{"formula": "Ba-Mg-Zn-Cu compound Ba3Mg2ZnCu6", "sg": "C2/m, #12", "xc": "r2SCAN", "formation energy per atom [eV atom⁻¹]": -0.07}
{"formula": "Ge3S4Se2", "sg": "C2/m", "xc": "r2SCAN+D3(BJ)", "formation energy per atom [eV atom⁻¹]": -0.29}
{"formula": "CsAuS", "sg": "Cmcm", "xc": "PBEsol", "formation energy per atom [eV atom⁻¹]": -0.77}
{"formula": "HfSnSe2Te2", "sg": "P3m1, #156", "xc": "PET-OMAD-S (machine-learned potential)", "remark": "doubtful: it includes the strain energy of another functional's geometry", "formation energy per atom [eV atom⁻¹]": -0.62}
{"formula": "CGeSi6", "sg": "Amm2, #38", "xc": "PBEsol", "formation energy per atom [eV atom⁻¹]": 0.22}
{"formula": "LaScSi (lanthanum scandium silicide)", "sg": "P4/nmm, #129", "xc": "r2SCAN", "formation energy per atom [eV atom⁻¹]": -0.67}
{"formula": "RbLi2Sb", "sg": "R-3m", "xc": "PBEsol+D3(BJ)", "formation energy per atom [eV atom⁻¹]": -0.57}
{"formula": "Ta2Ti3VC3", "sg": "P3m1", "xc": "PBEsol", "formation energy per atom [eV atom⁻¹]": -0.61}
{"formula": "ScGaAl2N4 (scandium gallium aluminum nitride)", "sg": "Cm, #8", "xc": "r2SCAN", "formation energy per atom [eV atom⁻¹]": -1.41}
{"formula": "Cs4Au2PBi", "sg": "Amm2", "xc": "r2SCAN+D3(BJ)-ATM", "remark": "doubtful: it includes the strain energy of another functional's geometry", "formation energy per atom [eV atom⁻¹]": -0.56}
{"formula": "PbSn4O9 (lead tin oxide)", "sg": "C2, #5", "xc": "PBEsol", "formation energy per atom [eV atom⁻¹]": -1.49}
{"formula": "fluorite-type lutetium dihydride", "xc": "HSE06", "formation energy per atom [eV atom⁻¹]": -0.74, "lab value": "formation enthalpy -49.5 kcal/mol, or -0.716 eV/atom (from dissociation pressures)"}